Calculated properties

## gas-phase reaction BiH2(nPr) → BiH + C3H8
transition-state theory on ωB97M(2)//PBE0-D3(BJ) results
remark: not checked against measurements; the products need a change of spin
log10 of the high-pressure-limit unimolecular rate constant k∞ in s⁻¹ at 200 °C: -3.1
log10 of the high-pressure-limit unimolecular rate constant k∞ in s⁻¹ at 300 °C: -0.2
log10 of the high-pressure-limit unimolecular rate constant k∞ in s⁻¹ at 400 °C: 1.8

## gas-phase reaction PH2Me → PH + CH4
transition-state theory on PBE0-D3(BJ) results
remark: not checked against measurements; the products need a change of spin
log10 of the high-pressure-limit unimolecular rate constant k∞ in s⁻¹ at 200 °C: -15.2
log10 of the high-pressure-limit unimolecular rate constant k∞ in s⁻¹ at 300 °C: -10.0
log10 of the high-pressure-limit unimolecular rate constant k∞ in s⁻¹ at 400 °C: -6.4

## gas-phase reaction NiHI → Ni + HI
transition-state theory on PBE0-D3(BJ) results
remark: not checked against measurements; the saddle lies below the separated products; spin-orbit coupling is treated only roughly; a ground state's spin is unsure
log10 of the high-pressure-limit unimolecular rate constant k∞ in s⁻¹ at 200 °C: -6.8
log10 of the high-pressure-limit unimolecular rate constant k∞ in s⁻¹ at 300 °C: -3.0
log10 of the high-pressure-limit unimolecular rate constant k∞ in s⁻¹ at 400 °C: -0.4

## gas-phase reaction Si(NMe2)3(OMe) → SiH(NMe2)3 + HCHO
transition-state theory on PBE0-D3(BJ) results
remark: not checked against measurements
log10 of the high-pressure-limit unimolecular rate constant k∞ in s⁻¹ at 200 °C: -21.0
log10 of the high-pressure-limit unimolecular rate constant k∞ in s⁻¹ at 300 °C: -15.1
log10 of the high-pressure-limit unimolecular rate constant k∞ in s⁻¹ at 400 °C: -10.9

## gas-phase reaction S(OEt)2 → SH(OEt) + MeCHO
transition-state theory on ωB97M-V//PBE0-D3(BJ) results
remark: not checked against measurements
log10 of the high-pressure-limit unimolecular rate constant k∞ in s⁻¹ at 200 °C: -12.4
log10 of the high-pressure-limit unimolecular rate constant k∞ in s⁻¹ at 300 °C: -7.8
log10 of the high-pressure-limit unimolecular rate constant k∞ in s⁻¹ at 400 °C: -4.7

## gas-phase reaction SiH2(NEt2)2 → SiH3(NEt2) + EtN=CHMe
transition-state theory on CCSD(T)//PBE0-D3(BJ) results
remark: not checked against measurements
log10 of the high-pressure-limit unimolecular rate constant k∞ in s⁻¹ at 200 °C: -20.5
log10 of the high-pressure-limit unimolecular rate constant k∞ in s⁻¹ at 300 °C: -14.6
log10 of the high-pressure-limit unimolecular rate constant k∞ in s⁻¹ at 400 °C: -10.4

## gas-phase reaction Ti(OMe)3(OtBu) → Ti(OH)(OMe)3 + Me2C=CH2
transition-state theory on ωB97M(2)//PBE0-D3(BJ) results
remark: not checked against measurements
log10 of the high-pressure-limit unimolecular rate constant k∞ in s⁻¹ at 200 °C: -11.1
log10 of the high-pressure-limit unimolecular rate constant k∞ in s⁻¹ at 300 °C: -6.8
log10 of the high-pressure-limit unimolecular rate constant k∞ in s⁻¹ at 400 °C: -3.7

## gas-phase reaction ZnCl(StBu) → ZnCl(SH) + Me2C=CH2
transition-state theory on PBE0-D3(BJ) results
remark: not checked against measurements
log10 of the high-pressure-limit unimolecular rate constant k∞ in s⁻¹ at 200 °C: -8.6
log10 of the high-pressure-limit unimolecular rate constant k∞ in s⁻¹ at 300 °C: -4.5
log10 of the high-pressure-limit unimolecular rate constant k∞ in s⁻¹ at 400 °C: -1.7

## gas-phase reaction AlMe2(NHMe) → AlHMe2 + HN=CH2
transition-state theory on ωB97M-V//PBE0-D3(BJ) results
remark: not checked against measurements; the saddle lies below the separated products
log10 of the high-pressure-limit unimolecular rate constant k∞ in s⁻¹ at 200 °C: -6.1
log10 of the high-pressure-limit unimolecular rate constant k∞ in s⁻¹ at 300 °C: -2.8
log10 of the high-pressure-limit unimolecular rate constant k∞ in s⁻¹ at 400 °C: -0.4

## gas-phase reaction WO2(NMe2)2 → WO2H(NMe2) + MeN=CH2
transition-state theory on PBE0-D3(BJ) results
remark: not checked against measurements
log10 of the high-pressure-limit unimolecular rate constant k∞ in s⁻¹ at 200 °C: -11.1
log10 of the high-pressure-limit unimolecular rate constant k∞ in s⁻¹ at 300 °C: -6.8
log10 of the high-pressure-limit unimolecular rate constant k∞ in s⁻¹ at 400 °C: -3.8

## the gas-phase reaction SiMe3(NMe2) → SiHMe3 + MeN=CH2
transition-state theory on PBE0-D3(BJ) results
remark: not checked against measurements
log10 of the high-pressure-limit unimolecular rate constant k∞ in s⁻¹ at 200 °C: -23.9
log10 of the high-pressure-limit unimolecular rate constant k∞ in s⁻¹ at 300 °C: -17.4
log10 of the high-pressure-limit unimolecular rate constant k∞ in s⁻¹ at 400 °C: -12.9

## the gas-phase reaction InH2(vinyl) → InH3 + C2H2
transition-state theory on CCSD(T)//PBE0-D3(BJ) results
remark: not checked against measurements
log10 of the high-pressure-limit unimolecular rate constant k∞ in s⁻¹ at 200 °C: -10.6
log10 of the high-pressure-limit unimolecular rate constant k∞ in s⁻¹ at 300 °C: -6.4
log10 of the high-pressure-limit unimolecular rate constant k∞ in s⁻¹ at 400 °C: -3.5

## the gas-phase reaction Y(NHMe)3 → YH(NHMe)2 + HN=CH2
transition-state theory on PBE0-D3(BJ) results
remark: not checked against measurements; the saddle lies below the separated products
log10 of the high-pressure-limit unimolecular rate constant k∞ in s⁻¹ at 200 °C: -5.7
log10 of the high-pressure-limit unimolecular rate constant k∞ in s⁻¹ at 300 °C: -1.5
log10 of the high-pressure-limit unimolecular rate constant k∞ in s⁻¹ at 400 °C: 1.4

## the gas-phase reaction Bi(OiPr)3 → BiH(OiPr)2 + Me2CO
transition-state theory on ωB97M-V//PBE0-D3(BJ) results
remark: not checked against measurements
log10 of the high-pressure-limit unimolecular rate constant k∞ in s⁻¹ at 200 °C: -3.5
log10 of the high-pressure-limit unimolecular rate constant k∞ in s⁻¹ at 300 °C: -0.4
log10 of the high-pressure-limit unimolecular rate constant k∞ in s⁻¹ at 400 °C: 1.8

## gas-phase reaction P(NiPr2)3 → PH(NiPr2)2 + iPrN=CMe2
transition-state theory on r2SCAN-D4//PBE0-D3(BJ) results
remark: not checked against measurements
log10 of the high-pressure-limit unimolecular rate constant k∞ in s⁻¹ at 200 °C: -18.6
log10 of the high-pressure-limit unimolecular rate constant k∞ in s⁻¹ at 300 °C: -12.9
log10 of the high-pressure-limit unimolecular rate constant k∞ in s⁻¹ at 400 °C: -8.9

## gas-phase reaction BiH2(OEt) → BiH3 + MeCHO
transition-state theory on CCSD(T)//PBE0-D3(BJ) results
remark: not checked against measurements
log10 of the high-pressure-limit unimolecular rate constant k∞ in s⁻¹ at 200 °C: -9.7
log10 of the high-pressure-limit unimolecular rate constant k∞ in s⁻¹ at 300 °C: -5.6
log10 of the high-pressure-limit unimolecular rate constant k∞ in s⁻¹ at 400 °C: -2.7

## the gas-phase reaction SiF3(StBu) → SiF3(SH) + Me2C=CH2
transition-state theory on ωB97M(2)//PBE0-D3(BJ) results
remark: not checked against measurements
log10 of the high-pressure-limit unimolecular rate constant k∞ in s⁻¹ at 200 °C: -7.5
log10 of the high-pressure-limit unimolecular rate constant k∞ in s⁻¹ at 300 °C: -3.7
log10 of the high-pressure-limit unimolecular rate constant k∞ in s⁻¹ at 400 °C: -1.1

## gas-phase reaction NbHF4 → NbF3 + HF
transition-state theory on ωB97M(2)//PBE0-D3(BJ) results
remark: not checked against measurements; the products need a change of spin
log10 of the high-pressure-limit unimolecular rate constant k∞ in s⁻¹ at 200 °C: -11.1
log10 of the high-pressure-limit unimolecular rate constant k∞ in s⁻¹ at 300 °C: -6.7
log10 of the high-pressure-limit unimolecular rate constant k∞ in s⁻¹ at 400 °C: -3.7

## gas-phase reaction HfEtCl3 → HfHCl3 + C2H4
transition-state theory on ωB97M-V//PBE0-D3(BJ) results
remark: not checked against measurements; the saddle lies below the separated products
log10 of the high-pressure-limit unimolecular rate constant k∞ in s⁻¹ at 200 °C: -2.1
log10 of the high-pressure-limit unimolecular rate constant k∞ in s⁻¹ at 300 °C: 0.5
log10 of the high-pressure-limit unimolecular rate constant k∞ in s⁻¹ at 400 °C: 2.3

## gas-phase reaction SiF3(NEt2) → SiHF3 + EtN=CHMe
transition-state theory on ωB97M(2)//PBE0-D3(BJ) results
remark: not checked against measurements
log10 of the high-pressure-limit unimolecular rate constant k∞ in s⁻¹ at 200 °C: -20.4
log10 of the high-pressure-limit unimolecular rate constant k∞ in s⁻¹ at 300 °C: -14.6
log10 of the high-pressure-limit unimolecular rate constant k∞ in s⁻¹ at 400 °C: -10.5

## gas-phase reaction BH3 → BH + H2
transition-state theory on r2SCAN-D4//ωB97M-V results
remark: not checked against measurements; the saddle lies below the separated products; the program warned about an electronic state
log10 of the high-pressure-limit unimolecular rate constant k∞ in s⁻¹ at 200 °C: -25.1
log10 of the high-pressure-limit unimolecular rate constant k∞ in s⁻¹ at 300 °C: -18.2
log10 of the high-pressure-limit unimolecular rate constant k∞ in s⁻¹ at 400 °C: -13.2

## gas-phase reaction ZnH(OSiMe3) → Zn + SiMe3(OH)
transition-state theory on ωB97M(2)//PBE0-D3(BJ) results
remark: not checked against measurements
log10 of the high-pressure-limit unimolecular rate constant k∞ in s⁻¹ at 200 °C: -18.6
log10 of the high-pressure-limit unimolecular rate constant k∞ in s⁻¹ at 300 °C: -13.0
log10 of the high-pressure-limit unimolecular rate constant k∞ in s⁻¹ at 400 °C: -9.0

## the gas-phase reaction BMe2(NEtMe) → BHMe2 + MeN=CHMe
transition-state theory on ωB97M(2)//PBE0-D3(BJ) results
remark: not checked against measurements
log10 of the high-pressure-limit unimolecular rate constant k∞ in s⁻¹ at 200 °C: -13.2
log10 of the high-pressure-limit unimolecular rate constant k∞ in s⁻¹ at 300 °C: -8.6
log10 of the high-pressure-limit unimolecular rate constant k∞ in s⁻¹ at 400 °C: -5.3

## gas-phase reaction Mg(OiPr)2 → Mg(OH)(OiPr) + propene
transition-state theory on PBE0-D3(BJ) results
remark: not checked against measurements
log10 of the high-pressure-limit unimolecular rate constant k∞ in s⁻¹ at 200 °C: -14.9
log10 of the high-pressure-limit unimolecular rate constant k∞ in s⁻¹ at 300 °C: -9.9
log10 of the high-pressure-limit unimolecular rate constant k∞ in s⁻¹ at 400 °C: -6.4